DFT results

1. periclase (MgO), Mg vacancy defect complexed with a Mg vacancy defect: HSE06 (remark: v_Mg–v_Mg(0) can rearrange into a lower defect; the host may rearrange around v_Mg–v_Mg(0)) binding energy (positive if they attract) (v_Mg(0) + v_Mg(0) → v_Mg–v_Mg(0)) 1.21 eV
2. diamond cubic Si, C at a substitutional site complexed with a single vacancy: HSE06 (remark: the host may rearrange around v_Si(-2)) binding energy (positive if they attract) (C_Si(0) + v_Si(-2) → C_Si–v_Si(-2)) 0.46 eV
3. cubic Sc2O3, O-site N complexed with Sc-site Zr: PBE0 (remark: N_O–Zr_Sc(+5) has rearranged away from the named sites; N_O–Zr_Sc(+5) may not be converged) binding energy (positive if they attract) (N_O(+4) + Zr_Sc(+1) → N_O–Zr_Sc(+5)) -1.20 eV
4. monoclinic ZrO2 [P2_1/c], H interstitial complexed with the H interstitial: HSE06 binding energy (positive if they attract) (H_i(+1) + H_i(+1) → H_i–H_i(+2)) -0.12 eV, binding energy (positive if they attract) (H_i(-1) + H_i(+1) → H_i–H_i(0)) 0.87 eV, binding energy (positive if they attract) (H_i(-1) + H_i(-1) → H_i–H_i(-2)) -0.08 eV
5. wurtzite GaN [P6_3mc], N-site C complexed with Ga-site Cd: HSE06 (remark: C_N–Cd_Ga(+4) may not be converged; the host may rearrange around C_N(+3)) binding energy (positive if they attract) (C_N(+3) + Cd_Ga(+1) → C_N–Cd_Ga(+4)) 4.55 eV
6. 2H-AlN, Al-site Ca complexed with Al-site Hf: HSE06 binding energy (positive if they attract) (Fermi level at the valence band's top) -0.09 eV, binding energy (positive if they attract) (Fermi level at mid-gap) 0.61 eV, binding energy (positive if they attract) (Fermi level at the conduction band's bottom) 0.06 eV, binding energy (positive if they attract) (between neutral defects) 4.52 eV
7. ordered Hf0.5Zr0.5O2 [Pc], Hf-site Sc complexed with Hf-site Sr, ordered alloy structure: HSE06 (remark: the host may rearrange around Sc_Hf–Sr_Hf(+1); the host may rearrange around Sr_Hf(+1)) binding energy (positive if they attract) (Sc_Hf(0) + Sr_Hf(+1) → Sc_Hf–Sr_Hf(+1)) 0.68 eV
8. ZrSiO4 [I41/amd], F on O's site next to P on Si's site: r2SCAN (remark: some electrons of F_O–P_Si(-4) may be the host's own; the host may rearrange around F_O(-1); some electrons of P_Si(-3) may be the host's own) binding energy (positive if they attract) (F_O(-1) + P_Si(-3) → F_O–P_Si(-4)) 1.79 eV